{"formula": "a single Mo adatom at an A step (with a square microfacet) of Co(0001)", "xc": "r²SCAN+rVV10", "remark": "this method missed its lab check on metal adatoms; functionals disagree on its spin", "adsorption energy at the step's foot, from the free atom (negative if bound) [eV]": -4.136}
{"formula": "hexagonal Zr", "sg": "#194", "case": "vacancy-mediated migration of nickel, replacing zirconium, with a zirconium-site vacancy as its partner", "xc": "PBEsol on r²SCAN geometries", "remark": "the same calculation in r2SCAN missed its lab check on differences between solutes", "activation energy of diffusion with equilibrium vacancies [eV]": 2.81, "activation energy of diffusion at a fixed vacancy concentration [eV]": 0.63}
{"formula": "Ni/Si-terminated NiSi(111) with one Ni atom 4.0 Å below the surface replaced by Pt", "case": "lattice constants ordered b < a < c", "xc": "r²SCAN+rVV10 on rescaled rev-vdW-DF2 geometries", "remark": "the same calculation in rev-vdW-DF2 missed its lab check on pure metals", "substitution energy (Pt taken from solid Pt, Ni returned to ferromagnetic solid Ni) [eV]": -0.26}
{"formula": "model native oxide of Cu: Cu₂O(100), bridging OH coverage 5.6 per nm²", "case": "reaction O-H* + MoOCl4 → O-MoOCl3* + HCl, lateral cell area 1.43 nm², under 10 Pa of gas", "xc": "transition-state theory on r²SCAN+rVV10", "remark": "not checked against measurements; with estimated vibrations", "Arrhenius activation energy of desorption of the gaseous product (250 °C) [eV]": 0.27, "log10 of the prefactor of desorption of the gaseous product in s⁻¹ (250 °C)": 15.3, "log10 of the rate constant of desorption of the gaseous product in s⁻¹ (250 °C)": 12.6}
{"formula": "L10 PtZn", "xc": "PBEsol + Boltzmann transport", "remark": "the same calculation in r2SCAN missed its lab check", "phonon-limited resistivity at 673 K (along a) [μΩ cm]": 8.23, "phonon-limited resistivity at 673 K (along c) [μΩ cm]": 5.45, "phonon-limited resistivity at 673 K (averaged over directions) [μΩ cm]": 7.04}
{"formula": "BF3 adsorbed on bare monoclinic HfO2(-111)", "case": "coverage 0.76 per nm², intact", "xc": "r²SCAN+rVV10", "remark": "not checked against measurements", "adsorption energy (negative if bound) [eV]": -2.56}
{"formula": "interstitial hydrogen near the Si₃N₄/Si(001) heterointerface", "case": "8.5 Å on the Si side of interface 1, coordinated by 2 Si at charge +1 and by 1 Si at charge -1", "xc": "HISS", "remark": "one site in one model; a metastable level in HSE06; the same calculation in HSE06 missed its lab check", "transition level above valence band of Si (+1/0) [eV]": 1.21, "transition level above valence band of Si (0/-1) [eV]": 1.06}
{"formula": "gaseous CHFCl2", "case": "name: dichlorofluoromethane", "xc": "ωB97X-D3(BJ)", "zero-point energy [eV]": 0.598, "lowest harmonic wavenumber [cm-1]": 283, "highest harmonic wavenumber [cm-1]": 3180}